Simulation summary

compound; space group; case; theory; remark; result
orthorhombic PdSi; Pnma, #62; 0.2 at.% excess Si; r2SCAN + dilute-defect thermodynamics; "this method missed its lab check on diffusion in compounds; a lower path may exist"; "effective activation energy at 300 °C of diffusion by the Pd vacancy, formation plus migration (along a) 2.38 eV; effective activation energy at 300 °C of diffusion by the Pd antisite-vacancy pair, formation plus migration (along a) 5.96 eV; effective activation energy at 300 °C of diffusion by the Si antisite-vacancy pair, formation plus migration (along a) 2.07 eV; effective activation energy at 300 °C of diffusion by the divacancy, formation plus migration (along a) 2.43 eV; effective activation energy at 300 °C of diffusion by the Si interstitial, formation plus migration (along a) 2.79 eV"
hexagonal Pd2Si; P-62m, #189; 0.2 at.% excess Pd; PBEsol + dilute-defect thermodynamics; "the same calculation in r2SCAN missed its lab check on diffusion in compounds; the crystal distorts easily, so it may depend on the cell"; "effective activation energy at 300 °C of diffusion by the Pd vacancy, formation plus migration (along c) 2.58 eV; effective activation energy at 300 °C of diffusion by the Si vacancy, formation plus migration (along c) 0.63 eV; effective activation energy at 300 °C of diffusion by the Pd interstitial, formation plus migration (along c) 1.77 eV; effective activation energy at 300 °C of diffusion by the Si interstitial, formation plus migration (along c) 1.89 eV"